DFT results

Crystal; System; Method; Remark; ΔE (stoichiometric to hydroxylated interface, O₂ and H₂ references, 0 K, uncorrected) [eV per OH added]
short-circuited TiN(111)/Hf₀.₅Zr₀.₅O₂(001)/TiN(111) capacitor with a polar Pca2_1 film and Ti-terminated electrodes; 8 cation planes thick, ordered alloy, rock-salt TiN strained to fit the film, abrupt single-domain model, polarization counted from cubic fluorite, with 1/2 O added and 1/2 H added for each outermost cation at its top interface, polarized away from the top interface; spin-polarized r2SCAN+rVV10 on geometries relaxed without spin; "not checked against measurements; the film became distorted at an interface; the reference film became distorted at an interface; includes any change in the interface's reconstruction"; -5.99
a shorted capacitor of polar (Pca21) Hf0.5Zr0.5O2 (111) between Ir(111) electrodes; 6 cation planes thick, ordered alloy, fcc Ir strained to fit the film, abrupt single-domain model, polarization counted from cubic fluorite, with 1/2 O added and 1/2 H added for each outermost cation at its top interface, polarized away from the top interface; r2SCAN+rVV10; "not checked against measurements; includes any change in the interface's reconstruction"; -2.32